* the gas-phase dissociation Ru(chd)(CO)3 → Ru(CO)3 + chd, chd: 1,3-cyclohexadiene: r2SCAN-D4//ωB97X-D3(BJ) (remark: not checked against measurements) bond dissociation energy at 0 K 2.77 eV
* dicobalt phosphide in Pnma: r2SCAN+rVV10//rev-vdW-DF2 (remark: not checked against measurements) harmonic free energy of formation at 200 °C (from solid Co and black phosphorus) -0.422 eV/atom, harmonic free energy of formation at 300 °C (from solid Co and black phosphorus) -0.420 eV/atom, harmonic free energy of formation at 400 °C (from solid Co and black phosphorus) -0.419 eV/atom
* amorphous HfO2 with 6.7 OH/nm², reaction O-H* + ZrCl4 → O-ZrCl3* + HCl, 1.19 nm² periodic slab, gas held at 10 Pa: transition-state theory on rev-vdW-DF2//r2SCAN+rVV10 (remark: this method missed its lab check on sticking probabilities; includes a surface proton's move; one patch of a glass that a learned potential made; with estimated vibrations) log10 of the net rate per site in s⁻¹, ignoring competing reactions (150 °C) 3.2, log10 of the net rate per site in s⁻¹, ignoring competing reactions (250 °C) 4.1, log10 of the net rate per site in s⁻¹, ignoring competing reactions (350 °C) 4.1, log10 of the net rate per site in s⁻¹, ignoring competing reactions (450 °C) 4.1
* CaCu5-type SrPt5, r2SCAN-relaxed structure: HSE mean Fermi velocity 7.22 ×10⁵ m/s